First-principles data

Formula & Space group & System & Theory & Remark & Result \\
\hline
trigonal W3MoSe2Te6 & P3m1, No. 156 & +2.4% uniaxial strain along [1-100], other dimensions held & r2SCANh & - & computed Eg^dir 0.501 eV \\
hexagonal RbAlSi & P-6m2, No. 187 & - & PET-MAD-S 1.6 (machine-learned potential) & - & Hill shear modulus 25.03 GPa; Young's modulus E in the Hill approximation 60.93 GPa; C11 108.4 GPa; C12 32.44 GPa; C13 6.39 GPa; C33 49.62 GPa \\
triclinic In2AlGaSe6 & P1, No. 1 & - & MACE-MPA-0 (machine-learned potential) & - & volume 29 A^3/atom \\
orthorhombic Mg3Mn2FePt6 & Cmmm, No. 65 & - & PBEsol+DMFT & not the ground state & largest lasting magnetic moment of any d shell in the paramagnetic regime 3.965 μ_B; max. instantaneous d moment 4.063 μ_B \\
cubic Ca3InO & Pm-3m, No. 221 & - & DFT-LDA & - & volume 21 A^3/atom \\
tetragonal K2LiScI2Br4 & I4/m, No. 87 & +1.5% biaxial strain in the (110) plane & r2SCAN+rVV10 & - & strain energy Es 1.677 meV atom⁻¹; mean in-plane stress (negative in compression) 0.553 GPa \\
HfZrZn & P63/mmc & - & r2SCAN meta-GGA & - & mass per unit volume 9.472 g/cm³; mean distance to the closest neighbouring atom 2.829 Å; a-axis lattice constant 4.794 Å; length of lattice vector c 5.902 Å; average nearest-neighbor distance at the 11-coordinate Zn site 3.002 Å \\
tetragonal NiLi3 & P4/mmm, No. 123 & - & HSE06 hybrid DFT & doubtful: it relaxed to a cell whose proportions differ from the given one's by over 8% & computed bandgap 0.0 eV \\
hexagonal Fe3Sn & - & - & SevenNet-0 (machine-learned potential) & - & lowest optical-branch frequency at the BZ center (negative for an imaginary mode) 71.37 cm^-1 \\
SrPtBi2 & Cmmm & - & DFT (PBEsol) & - & bulk modulus B 53 GPa \\
rhombohedral Sr2CuZn & R3m, No. 160 & - & MACE-MPA-0 (machine-learned potential) & without LO-TO splitting & highest phonon wavenumber at q = 0 (without LO–TO splitting) 149 cm^-1 \\
tetragonal BaSrW2O8 & I-4m2, No. 119 & - & HSE06 hybrid DFT & without LO-TO splitting & highest phonon wavenumber at q = 0 (without LO–TO splitting) 990 cm^-1 \\
tetragonal Cr5Al & P4/mmm, No. 123 & - & r2SCAN meta-GGA & doubtful & lowest optical-branch frequency at the BZ center (negative for an imaginary mode) 159.3 cm^-1 \\
orthorhombic lanthanum orthotantalate & - & - & HSE06 hybrid DFT & - & computed bandgap 5.0 eV \\
tetragonal LaMo2Ga2C & P4/mmm, No. 123 & on the lattice of LaMo2Si2C & HSE12s & - & computed bandgap 0.0 eV \\
trigonal GaAl2AsBi2 & P3m1, No. 156 & - & DFT (PBEsol) & - & bulk modulus B 49 GPa \\